Computed values

When monoclinic Mg₂TeSe [Cm] is calculated with r²SCAN+rVV10 and r²SCAN, the effective e33 along the optimum direction is 0.25 C/m2, the longitudinal piezoelectric d constant maximised over direction is 5.5 pC/N, the largest shear piezoelectric modulus d is 9.3 pC/N, the magnitude of the piezoelectric charge constant under hydrostatic pressure is 0.3 pC/N, the maximum longitudinal g coefficient is 85.3 mV m/N and the largest squared thickness coupling factor is 1.3 %.